DFT results

compound	space group	theory	result
RaNiCm$_{2}$O$_{5}$	Immm	r²SCAN+U	Ni spin moment magnitude (with SOC) 1.62 μ_B; abs(m$_{s}$) on Cm (SOC) 6.18 μ_B
CrMo$_{2}$V$_{2}$	Cmcm	r2SCAN	electric field gradient V$_{zz}$ at Cr -0.27 ×10²¹ V/m²; Cr quadrupolar asymmetry parameter η$_{Q}$ 0.01; Cr quadrupolar coupling magnitude 0.983 MHz; maximum chromium nuclear quadrupole resonance (NQR) frequency 0.492 MHz
RuV$_{3}$Ta$_{2}$	R$\bar{3}$m	r2SCAN	plasma frequency 3.98 eV; √⟨v_F²⟩ 3.61 ×10⁵ m/s; electrical resistivity times electron MFP 12.0 ×10⁻¹⁶ Ω m²; smallest principal plasma frequency 3.79 eV; largest principal value of ω$_{p}$ 4.33 eV; figure of merit ρλ along the optimal transport axis 10.4 ×10⁻¹⁶ Ω m²
Rb$_{3}$VO$_{8}$C	Cm	r2SCAN	electron mass parallel to the b-axis 12 m0; conduction-band effective mass at 13° from the c axis 12 m0; effective electron mass at 13° to the a* axis 19 m0